DFT results

HSE06 on r²SCAN geometries predicts that an In atom (neighbours O at 2.04, 2.11, 2.16 and 2.51 Å; nearest metal Zn at 3.05 Å; 1.94 Å from the defect) with the most spin in its sphere at an O vacancy holding one H (charge 0; as H on metal; the missing O was bonded to 2 In and 1 Zn; nearest metals In at 1.8 Å, In at 1.9 Å, Zn at 2.2 Å, Zn at 2.5 Å and In at 3.5 Å) in amorphous InGaZnO4 of low density (5.24 g/cm³) (remark: a learned potential made the glass; this form is never the stable one in HSE06) has an integrated s spin density within the atom's PAW sphere of 0.100 electrons, an atomic p spin population (PAW sphere) of 0.064 electrons and an on-site d spin population (PAW sphere) of 0.011 electrons.

HSE06 on r²SCAN geometries gives an In atom (neighbours O at 2.03, 2.06, 2.08 and 2.14 Å; nearest metal Ga at 3.00 Å; 2.37 Å from the defect) at an O vacancy (charge +1; the missing O was bonded to 1 In and 2 Ga; nearest metals Ga at 1.5 Å, Ga at 1.9 Å, In at 2.4 Å, Ga at 3.5 Å and Ga at 3.5 Å) in amorphous indium gallium oxide with an atomic In:Ga ratio of 1:2 (remark: a learned potential made the glass; this form is never the stable one in HSE06) an integrated s spin density within the atom's PAW sphere of 0.005 electrons, an atomic p spin population (PAW sphere) of 0.006 electrons and an on-site d spin population (PAW sphere) of 0.004 electrons.

LAK on r²SCAN geometries gives an O atom (neighbours Zn at 1.91 Å (which has 4 O), Zn at 1.92 Å (4 O), Zn at 2.01 Å (4 O), Zn at 2.02 Å (5 O); 2.46 Å from the defect) at interstitial H (charge 0; as H on metal; nearest metals Zn at 1.8 Å, In at 2.0 Å, Zn at 3.1 Å, In at 3.1 Å and Zn at 3.1 Å) in amorphous In-Ga-Zn oxide (In:Ga:Zn = 4:2:3) (remark: a learned potential made the glass; the structure isn't a minimum in HSE06; this form is never the stable one in HSE06) an integrated s spin density within the atom's PAW sphere of 0.003 electrons and an atomic p spin population (PAW sphere) of 0.081 electrons.

HSE06 on r²SCAN geometries gives an O atom (neighbours Ga at 1.83 Å (which has 4 O), Ga at 1.94 Å (5 O), In at 2.17 Å (5 O); 3.33 Å from the defect) at an O vacancy (charge +1; the missing O was bonded to 2 In and 2 Zn; nearest metals In at 1.9 Å, In at 2.3 Å, Zn at 2.3 Å, Zn at 2.4 Å and Zn at 3.4 Å) in amorphous In-Ga-Zn oxide (In:Ga:Zn = 1:3:2) (remark: a learned potential made the glass; this form is never the stable one in HSE06) an integrated s spin density within the atom's PAW sphere of 0.005 electrons and an atomic p spin population (PAW sphere) of 0.042 electrons.